Simulation summary

Q: What does HSE06 on r²SCAN+rVV10 geometries give for the perovskite modification of SrZrO3 ((001) film at +2% biaxial strain, space group Pnma) (remark: not checked against measurements)?
A: The calculated band gap is 5.24 eV.

Q: What does PBEsol ΔSCF on r²SCAN+rVV10 geometries give for a surface O atom (bonded to 4 La; 3.4 Å below the adsorbate-free surface's top heavy atom) beside the adsorbed product of the step O-H* + MoO2Cl2 → O-MoO2Cl* + HCl on hydroxylated hexagonal La2O3(0001), with 10.0 OH per nm² (coverage 0.83 per nm²) (remark: its lab check passed, but had no case like this; one of several forms of this termination; the surface is metastable, as it has a lower form; the substrate's O line converged slowly; the product may have lower forms; a little less sure, as it converged slowly)?
A: The O 1s CLS relative to the substrate component is -0.57 eV.

Task: estimate the PBEsol + non-self-consistent spin-orbit coupling on rescaled r²SCAN geometries result for a free-standing (001) slab, 0.59 nm thick, of tetragonal NbAs (niobium arsenide) [I4_1md] (4 atomic layers, unlike faces with the top one Nb-terminated, with 8.3 H atoms/nm² adsorbed in an ordered layer on the top face, 300 K, current along the more conductive in-plane <100> axis) (remark: not checked against measurements; functionals differ widely on its moments).
Answer: ballistic Landauer conductance per width 4.88 G₀/nm, ballistic Landauer conductance per cross-sectional area G/A 0.647 ×10¹⁵ S/m², specific ballistic conductance (G/A) divided by its bulk value 14.0 and conductivity ratio σ/σ_bulk assuming equal, constant relaxation times 9.03

Q: What does r²SCAN+rVV10 give for the reaction N-H* + Hf(MeCp)2Me2 → N-Hf(MeCp)2Me* + CH4 (Hf(MeCp)2Me2 = dimethylbis(methylcyclopentadienyl)hafnium) on amorphous Si3N4 with 4.3×10¹⁴ cm⁻² NH2 and 4.3×10¹⁴ cm⁻² NH (2.33 nm² cell) (remark: not checked against measurements; its edge-sharing tetrahedra may be unusually reactive; one patch of a glass that a learned potential made; the slab has a lower form)?
A: The E(adsorbed products) − E(separated reactants) is -2.22 eV, the reaction energy between isolated reactants and isolated products is -2.01 eV and the ΔE_des (gaseous product) is 0.21 eV.